Computed values

amorphous In-Ga-Zn-O (In:Ga:Zn = 5:1:6), H atom (of a hydroxyl; nearest O at 0.974 and 2.27 Å; its O has Zn at 2.05 Å (which has 4 O), In at 2.15 Å (4 O), Zn at 2.24 Å (5 O)) at interstitial H (charge -1; as a hydroxyl; nearest metals Zn at 2.4 Å, Zn at 2.5 Å, In at 2.5 Å, Zn at 2.5 Å and In at 2.9 Å)
functional: r²SCAN
remark: such values missed their lab check, which had only other elements; a learned potential made the glass; metals trap two of the electrons, and in HSE06 such forms are almost never as stable as charge +1; includes a lasting rearrangement of the glass
quadrupole coupling C_Q of ²H: 0.272 MHz
field-gradient asymmetry η: 0.04

tetragonal SrTiO3, Cu replacing Ti, charge -2, spin 1/2, about C1 symmetry, nucleus: O with 1 Ti at 1.82 Å, 1 Cu at 2.06 Å and 4 Sr at 2.56 to 2.91 Å, 2.06 Å from the atom with the most spin
functional: DD-PBE0 on HSE06 geometries
remark: some of the distortion may be the host's own
isotropic ¹⁷O hyperfine coupling a: -22.3 MHz
axial ¹⁷O hyperfine coupling b (A∥ = a + 2b): -5.76 MHz
quadrupole coupling eQVzz/h of ¹⁷O: -1.27 MHz
net spin on the atom (in its Voronoi cell): 0.029 electrons